Task: estimate the PBEsol result for a thin film exposing the (10-10) face of N3 Sc1 Zr2 (slab thickness ca. 11 Å, Miller indices {211} in the underlying cubic lattice, P substitution at the outermost N positions).
Answer: work function Φ 4.19 eV

Q: What does rev-vdW-DF2 give for Nb1 W2(10-10) [P-3m1] (film thickness 7.8 Å)?
A: The work function Φ is 4.47 eV.